Simulation summary

Within r²SCAN, the H2O/2OH defect from one additional water molecule in amorphous In-Ga-Zn-O (cation composition 1:3:2) (charge 0, as two hydroxyls, with O bonded to Ga at 1.86 Å, Zn at 1.94 Å, and O bonded to Ga at 1.87 Å) (remark: a learned potential made the glass) is found to have a largest harmonic vibrational wavenumber with only the defect atoms free to move of 3392 cm-1 and an average Bader charge of those O atoms of -1.29 e.
Within optB88-vdW//rev-vdW-DF2, the dissociation of adsorbed CCCHCHCHO into adsorbed CHCHCHCC and O on Cu(111) (remark: the same calculation in rev-vdW-DF2 missed its lab check) is found to have an activation energy from the adsorbed reactant of 1.57 eV.
a 5-atom iron nucleus on the clean monoclinic HfO₂(1̄11) surface (unreacted with the surface) was studied in GGA-PBEsol (remark: the same calculation in r2SCAN+rVV10 missed its lab check; the flat form isn't level), where its energy of the heaped or upright form less the flat-lying form equals -0.60 eV.
Within a collision-limit estimate on ωB97M-V//PBE0-D3(BJ), the gas-phase reaction GeMe3Et → GeMe3 + Et (remark: not checked against measurements) is found to have a log10 of an upper bound on the high-pressure rate constant in s⁻¹ at 200 °C of -15.6, a log10 of an upper bound on the high-pressure rate constant in s⁻¹ at 300 °C of -9.4 and a log10 of an upper bound on the high-pressure rate constant in s⁻¹ at 400 °C of -5.1.
An In atom (bonded to 5 O; to 6 O without the defect; 2.35 Å from the defect) at an O vacancy (charge +2; the missing O was bonded to 2 In and 2 Ga; nearest metals Ga at 2.0 Å, In at 2.4 Å, In at 3.0 Å, Ga at 3.1 Å and In at 3.3 Å) in amorphous In-Ga oxide (In:Ga = 1:5) was studied in r²SCAN (remark: not checked against measurements; a learned potential made the glass; includes a lasting rearrangement of the glass; without the cell's charged background, about 0.2 eV higher per unit of positive charge; with the core hole its sign may differ), where its initial-state ΔBE(In 1s) vs. the In mean in the defect-free film equals 0.45 eV and its initial-state In 1s core-level shift (CLS) from the same atom's binding energy in the pristine structure equals 0.33 eV.
The reaction O-HfCl3* + H2O → O-HfCl2(OH)* + HCl (co-reactant's ligand exchange; following O-H* + HfCl4 → O-HfCl3* + HCl; the grafted Hf is bonded to two O and one OH of the surface) on hydroxylated (1̄11) surface of monoclinic ZrO₂, bearing 4.5 bridging OH groups per square nanometre (1.33 nm² cell) was studied in r²SCAN+rVV10, where its ΔE_ZPE of adsorption, prior to reaction equals 0.10 eV and its ZPE(separated products) − ZPE(separated reactants) equals -0.09 eV.
Within HSE, polar orthorhombic (Pca21) ZrO₂ with Pr on 6.25% of the cation sites and compensating vacancies on 1.56% of the O sites (stress-free, one quasi-random Zr30Pr2O63 cell, single domain, axis 1 the long one and 3 along the polarization as counted from fluorite) (remark: not checked against measurements) is found to have a piezoelectric modulus e33 of -1.43 C/m2, a piezoelectric modulus e31 of -1.91 C/m2, a piezoelectric modulus e32 of -1.80 C/m2, a piezoelectric modulus e15 of -0.37 C/m2 and a piezoelectric modulus e24 of 0.60 C/m2.
adsorbed N₂O on hydroxylated anatase-TiO₂(001), 4.7 terminal OH/nm² (coverage 0.78 per nm², intact) was studied in r²SCAN+rVV10 (remark: the real surface's reconstruction is left out), where its net QTAIM charge of the adsorbate equals 0.00 e and its ΔE_vac on adsorption equals -0.05 eV.
Within a collision-limit estimate on ωB97M(2)//PBE0-D3(BJ), the gas-phase reaction InMe2Cl → InMeCl + Me (remark: not checked against measurements) is found to have a log10 of an upper bound on the high-pressure rate constant in s⁻¹ at 200 °C of -11.2, a log10 of an upper bound on the high-pressure rate constant in s⁻¹ at 300 °C of -6.0 and a log10 of an upper bound on the high-pressure rate constant in s⁻¹ at 400 °C of -2.4.
a 5-layer stack of MoS2 in AbA CaC AbA CaC AcA stacking (sites lettered from the bottom, anions in capitals) was studied in HSE06 on r²SCAN+rVV10 geometries (remark: not checked against measurements), where its conduction band edge at K with respect to the vacuum level above the slab equals -4.218 eV, its layer 1 character of the conduction-band minimum (bottom layer = 1) equals 0.00 %, its layer 2 character of the conduction-band minimum (bottom layer = 1) equals 50 %, its layer 3 character of the conduction-band minimum (bottom layer = 1) equals 0.00 %, its layer 4 character of the conduction-band minimum (bottom layer = 1) equals 50 % and its layer 5 character of the conduction-band minimum (bottom layer = 1) equals 0.00 %.
Within HISS, the H2O/2OH defect from one additional water molecule in amorphous In-Ga-Zn-O (cation composition 3:1:2) (at a site beside a void where it rests at charge 0 as two hydroxyls, with O bonded to Ga at 1.86 Å, Zn at 2.02 Å, and O bonded to In at 2.11 Å, In at 2.33 Å, Fermi level at the conduction band minimum, against water vapour) (remark: a learned potential made the glass; not checked against measurements, and a related check on crystals missed; without dispersion; one site in one model) is found to have a formation energy at charge 0 of -1.60 eV.
Within PBE0-D3(BJ)//ωB97X-D3(BJ), the gas-phase dissociative ionization e⁻ + toluene → C7H7 (SMILES Cc1[c]cccc1) + H⁺ + 2 e⁻ is found to have a thermochemical reaction threshold ΔE(0 K) of 18.28 eV.